Calculated properties

Formula & Symmetry & Theory & Volume [Å³ per atom] \\
\hline
monoclinic YSi & P2$_1$/m, no. 11 & HSE06 & 21.5 \\